{"compound": "BiScS3", "space_group": "R3c", "method": "DFT (r2SCAN)", "Bi 6s PDOS per atom integrated over occupied states": 2.0, "occupied Bi 6s band centre relative to the VBM [eV]": -10.07, "Bi 6p PDOS per atom integrated over occupied states": 2.1, "Sc 3d PDOS per atom integrated over occupied states": 1.6, "S 3p PDOS per atom integrated over occupied states": 4.8, "occupied S 3p band centre relative to the VBM [eV]": -2.35}
{"compound": "Sc₅MgZn₃", "space_group": "P6₃/mcm, no. 193", "method": "DFT (r2SCAN)", "Sc 3d PDOS per atom integrated over occupied states": 2.1, "mean energy of the filled scandium 3d states measured from the Fermi level [eV]": -1.05, "Zn 3d PDOS per atom integrated over occupied states": 9.9, "mean energy of the filled zinc 3d states measured from the Fermi level [eV]": -6.92}
{"compound": "Sc₂Fe₃Ga₄", "space_group": "Fmmm, no. 69", "method": "DFT (r2SCAN)", "Sc 3d PDOS per atom integrated over occupied states": 1.9, "mean energy of the filled scandium 3d states measured from the Fermi level [eV]": -1.82, "Fe 3d PDOS per atom integrated over occupied states": 6.8, "mean energy of the filled iron 3d states measured from the Fermi level [eV]": -2.39, "Ga 4s PDOS per atom integrated over occupied states": 1.2, "mean energy of the filled gallium 4s states measured from the Fermi level [eV]": -6.56}
{"compound": "Zr₂WZn", "space_group": "P4/mmm, no. 123", "method": "DFT (r2SCAN)", "Zr 4d PDOS per atom integrated over occupied states": 3.3, "mean energy of the filled zirconium 4d states measured from the Fermi level [eV]": -1.71, "W 5d PDOS per atom integrated over occupied states": 5.1, "mean energy of the filled tungsten 5d states measured from the Fermi level [eV]": -1.53, "Zn 3d PDOS per atom integrated over occupied states": 9.9, "mean energy of the filled zinc 3d states measured from the Fermi level [eV]": -7.11}
{"compound": "MgPdTeO₆", "space_group": "P3̄1c, no. 163", "method": "DFT (r2SCAN)", "Pd 4d PDOS per atom integrated over occupied states": 7.8, "occupied Pd 4d band centre relative to the VBM [eV]": -3.81, "Te 5s PDOS per atom integrated over occupied states": 0.7, "occupied Te 5s band centre relative to the VBM [eV]": -9.69, "Te 5p PDOS per atom integrated over occupied states": 1.2, "occupied Te 5p band centre relative to the VBM [eV]": -5.77}
{"compound": "La₂AgScSe₅", "space_group": "Cmc2₁, no. 36", "method": "r²SCAN+rVV10", "Se 4p PDOS per atom integrated over occupied states": 4.7, "occupied Se 4p band centre relative to the VBM [eV]": -3.03}
{"compound": "BaCa3Au2", "space_group": "C2/m", "method": "DFT (r2SCAN)", "Ba 5p PDOS per atom integrated over occupied states": 6.0, "mean energy of the filled barium 5p states measured from the Fermi level [eV]": -14.27, "Au 5d PDOS per atom integrated over occupied states": 9.8, "mean energy of the filled gold 5d states measured from the Fermi level [eV]": -4.80}
{"compound": "Ca₂CeVO₆", "space_group": "P2₁/c, no. 14", "method": "r²SCAN+U", "Ce 5d PDOS per atom integrated over occupied states": 1.5, "occupied Ce 5d band centre relative to the VBM [eV]": -3.90, "Ce 4f PDOS per atom integrated over occupied states": 0.9, "occupied Ce 4f band centre relative to the VBM [eV]": -2.33, "V 3d PDOS per atom integrated over occupied states": 2.9, "occupied V 3d band centre relative to the VBM [eV]": -3.37}
{"compound": "Ru₃CuGa₄", "space_group": "Pmmm, no. 47", "method": "DFT (r2SCAN)", "Ru 4d PDOS per atom integrated over occupied states": 7.5, "mean energy of the filled ruthenium 4d states measured from the Fermi level [eV]": -2.43, "Cu 3d PDOS per atom integrated over occupied states": 9.7, "mean energy of the filled copper 3d states measured from the Fermi level [eV]": -3.78, "Ga 4s PDOS per atom integrated over occupied states": 1.0, "mean energy of the filled gallium 4s states measured from the Fermi level [eV]": -7.71}
{"compound": "CeRhSi", "space_group": "Pnma", "method": "DFT (r2SCAN)", "Ce 5d PDOS per atom integrated over occupied states": 2.4, "occupied Ce 5d band centre relative to the VBM [eV]": -2.68, "Ce 4f PDOS per atom integrated over occupied states": 1.1, "occupied Ce 4f band centre relative to the VBM [eV]": -0.52, "Rh 4d PDOS per atom integrated over occupied states": 8.3, "occupied Rh 4d band centre relative to the VBM [eV]": -3.11}
{"compound": "SnAs₂Se₄", "space_group": "Cmcm, no. 63", "method": "DFT (r2SCAN)", "Sn 5s PDOS per atom integrated over occupied states": 1.9, "occupied Sn 5s band centre relative to the VBM [eV]": -5.79, "Sn 5p PDOS per atom integrated over occupied states": 1.8, "As 4s PDOS per atom integrated over occupied states": 1.9, "occupied As 4s band centre relative to the VBM [eV]": -10.41, "As 4p PDOS per atom integrated over occupied states": 2.7}
{"compound": "Sc₆Bi₃As₂Te", "space_group": "C2/m, no. 12", "method": "DFT (r2SCAN)", "Sc 3d PDOS per atom integrated over occupied states": 1.8, "mean energy of the filled scandium 3d states measured from the Fermi level [eV]": -2.57, "Bi 6s PDOS per atom integrated over occupied states": 1.7, "mean energy of the filled bismuth 6s states measured from the Fermi level [eV]": -11.16, "Bi 6p PDOS per atom integrated over occupied states": 4.0, "mean energy of the filled bismuth 6p states measured from the Fermi level [eV]": -2.62}
{"compound": "La₄Mg₃Zn", "space_group": "P4/mmm, no. 123", "method": "DFT (r2SCAN)", "La 5d PDOS per atom integrated over occupied states": 2.7, "mean energy of the filled lanthanum 5d states measured from the Fermi level [eV]": -1.16, "La 4f PDOS per atom integrated over occupied states": 0.1, "mean energy of the filled lanthanum 4f states measured from the Fermi level [eV]": -0.69, "Zn 3d PDOS per atom integrated over occupied states": 9.9, "mean energy of the filled zinc 3d states measured from the Fermi level [eV]": -7.10}
{"compound": "La₂Pd₄SnP₃", "space_group": "P4̄m2, no. 115", "method": "DFT (r2SCAN)", "Sn 5s PDOS per atom integrated over occupied states": 1.4, "mean energy of the filled tin 5s states measured from the Fermi level [eV]": -7.39, "Sn 5p PDOS per atom integrated over occupied states": 2.5, "mean energy of the filled tin 5p states measured from the Fermi level [eV]": -3.60, "P 3p PDOS per atom integrated over occupied states": 3.6, "mean energy of the filled phosphorus 3p states measured from the Fermi level [eV]": -3.82}
{"compound": "CsNaZnH₄", "space_group": "P2₁/m, no. 11", "method": "DFT (r2SCAN)", "Cs 5p PDOS per atom integrated over occupied states": 6.0, "occupied Cs 5p band centre relative to the VBM [eV]": -7.57, "Zn 3d PDOS per atom integrated over occupied states": 10, "occupied Zn 3d band centre relative to the VBM [eV]": -5.04, "H 1s PDOS per atom integrated over occupied states": 1.6, "occupied H 1s band centre relative to the VBM [eV]": -1.43}
{"compound": "Mg₁₄ZrV", "space_group": "Amm2, no. 38", "method": "DFT (r2SCAN)", "Zr 4d PDOS per atom integrated over occupied states": 3.8, "mean energy of the filled zirconium 4d states measured from the Fermi level [eV]": -1.17, "V 3d PDOS per atom integrated over occupied states": 4.1, "mean energy of the filled vanadium 3d states measured from the Fermi level [eV]": -1.11}
{"compound": "RbH₂PO₄·H₂O", "space_group": "P2₁/c, no. 14", "method": "DFT (r2SCAN)", "O 2p PDOS per atom integrated over occupied states": 5.0, "occupied O 2p band centre relative to the VBM [eV]": -2.58}
{"compound": "Rb₂GeW₃O₁₂", "space_group": "C2, no. 5", "method": "DFT (r2SCAN)", "Rb 4p PDOS per atom integrated over occupied states": 6.0, "occupied Rb 4p band centre relative to the VBM [eV]": -8.83, "Ge 4s PDOS per atom integrated over occupied states": 0.5, "occupied Ge 4s band centre relative to the VBM [eV]": -7.69, "Ge 4p PDOS per atom integrated over occupied states": 0.9, "occupied Ge 4p band centre relative to the VBM [eV]": -4.74}
{"compound": "ScAgAuIn", "space_group": "F-43m", "method": "DFT (r2SCAN)", "Sc 3d PDOS per atom integrated over occupied states": 1.9, "mean energy of the filled scandium 3d states measured from the Fermi level [eV]": -2.20, "Ag 4d PDOS per atom integrated over occupied states": 9.8, "mean energy of the filled silver 4d states measured from the Fermi level [eV]": -5.42, "Au 5d PDOS per atom integrated over occupied states": 9.6, "mean energy of the filled gold 5d states measured from the Fermi level [eV]": -5.11}
{"compound": "BaIn2ThBr8", "space_group": "Pmmm", "method": "r²SCAN+rVV10", "Th 5f PDOS per atom integrated over occupied states": 0.6, "occupied Th 5f band centre relative to the VBM [eV]": -2.42, "Br 4p PDOS per atom integrated over occupied states": 5.4, "occupied Br 4p band centre relative to the VBM [eV]": -2.74}
{"compound": "Ca₃ZnGa₃Ge₂", "space_group": "P6̄2m, no. 189", "method": "DFT (r2SCAN)", "Ge 4s PDOS per atom integrated over occupied states": 1.5, "mean energy of the filled germanium 4s states measured from the Fermi level [eV]": -8.51, "Ge 4p PDOS per atom integrated over occupied states": 3.5, "mean energy of the filled germanium 4p states measured from the Fermi level [eV]": -2.45}
{"compound": "LaScPd₂Zn₂", "space_group": "P3̄m1, no. 164", "method": "DFT (r2SCAN)", "Pd 4d PDOS per atom integrated over occupied states": 9.4, "mean energy of the filled palladium 4d states measured from the Fermi level [eV]": -3.32, "Zn 3d PDOS per atom integrated over occupied states": 9.9, "mean energy of the filled zinc 3d states measured from the Fermi level [eV]": -7.35}
{"compound": "La₂In", "space_group": "Pnma, no. 62", "method": "DFT (r2SCAN)", "La 5d PDOS per atom integrated over occupied states": 2.2, "mean energy of the filled lanthanum 5d states measured from the Fermi level [eV]": -1.26, "La 4f PDOS per atom integrated over occupied states": 0.1, "mean energy of the filled lanthanum 4f states measured from the Fermi level [eV]": -0.79, "In 5s PDOS per atom integrated over occupied states": 1.2, "mean energy of the filled indium 5s states measured from the Fermi level [eV]": -5.24}
{"compound": "Y₂Cu₃AuGa₄", "space_group": "P4̄m2, no. 115", "method": "DFT (r2SCAN)", "Ga 4s PDOS per atom integrated over occupied states": 1.2, "mean energy of the filled gallium 4s states measured from the Fermi level [eV]": -6.76, "Ga 4p PDOS per atom integrated over occupied states": 2.5, "mean energy of the filled gallium 4p states measured from the Fermi level [eV]": -2.97}
{"compound": "AgPdSbS₃", "space_group": "P2₁2₁2₁, no. 19", "method": "DFT (r2SCAN)", "Ag 4d PDOS per atom integrated over occupied states": 9.8, "occupied Ag 4d band centre relative to the VBM [eV]": -3.31, "Pd 4d PDOS per atom integrated over occupied states": 8.9, "occupied Pd 4d band centre relative to the VBM [eV]": -2.67, "Sb 5s PDOS per atom integrated over occupied states": 1.8, "occupied Sb 5s band centre relative to the VBM [eV]": -8.54}
{"compound": "SrPd2SnSb", "space_group": "P4/nmm", "method": "DFT (r2SCAN)", "Sb 5s PDOS per atom integrated over occupied states": 1.6, "mean energy of the filled antimony 5s states measured from the Fermi level [eV]": -9.81, "Sb 5p PDOS per atom integrated over occupied states": 3.8, "mean energy of the filled antimony 5p states measured from the Fermi level [eV]": -3.19}
{"compound": "Na₃Tl₃FeO₈", "space_group": "C2/m, no. 12", "method": "DFT (r2SCAN)", "O 2p PDOS per atom integrated over occupied states": 5.0, "occupied O 2p band centre relative to the VBM [eV]": -2.51}
{"compound": "C6H28As4N2O20Zn4", "space_group": "P-1", "method": "r²SCAN+rVV10", "C 2p PDOS per atom integrated over occupied states": 3.1, "occupied C 2p band centre relative to the VBM [eV]": -5.03, "As 4s PDOS per atom integrated over occupied states": 0.5, "occupied As 4s band centre relative to the VBM [eV]": -8.75, "As 4p PDOS per atom integrated over occupied states": 1.2, "occupied As 4p band centre relative to the VBM [eV]": -4.71}
{"compound": "Y₃In₄Ge", "space_group": "I4/mcm, no. 140", "method": "DFT (r2SCAN)", "Ge 4s PDOS per atom integrated over occupied states": 1.4, "mean energy of the filled germanium 4s states measured from the Fermi level [eV]": -8.09, "Ge 4p PDOS per atom integrated over occupied states": 2.8, "mean energy of the filled germanium 4p states measured from the Fermi level [eV]": -1.84}
{"compound": "LaRhGa₂", "space_group": "Cmmm, no. 65", "method": "DFT (r2SCAN)", "La 5d PDOS per atom integrated over occupied states": 2.0, "mean energy of the filled lanthanum 5d states measured from the Fermi level [eV]": -2.23, "La 4f PDOS per atom integrated over occupied states": 0.2, "mean energy of the filled lanthanum 4f states measured from the Fermi level [eV]": -1.47, "Rh 4d PDOS per atom integrated over occupied states": 8.3, "mean energy of the filled rhodium 4d states measured from the Fermi level [eV]": -2.50}
{"compound": "NaH3As2O7", "space_group": "C2/m", "method": "DFT (r2SCAN)", "O 2p PDOS per atom integrated over occupied states": 5.0, "occupied O 2p band centre relative to the VBM [eV]": -2.43}
{"compound": "Ca2YNbO6", "space_group": "P21/c", "method": "DFT (r2SCAN)", "Y 4d PDOS per atom integrated over occupied states": 1.2, "occupied Y 4d band centre relative to the VBM [eV]": -2.21, "Nb 4d PDOS per atom integrated over occupied states": 2.5, "occupied Nb 4d band centre relative to the VBM [eV]": -3.18, "O 2p PDOS per atom integrated over occupied states": 5.1, "occupied O 2p band centre relative to the VBM [eV]": -1.55}